HSE06 ΔSCF on r2SCAN+rVV10 geometries gives a surface Al atom (bonded to 5 O, and to N of the adsorbate; 1.9 Å below the adsorbate-free surface's top heavy atom) beside intact adsorbed imidazole on Al2O3 (amorphous, 7.2 surface OH per nm²) (adsorbed at a surface density of 0.90 × 10¹⁴ per cm²) (remark: one small patch, and a learned potential made the glass; the surface is metastable, as it has a lower form) an EB(Al 2p3/2) − EB(substrate Al 2p3/2) of 0.47 eV.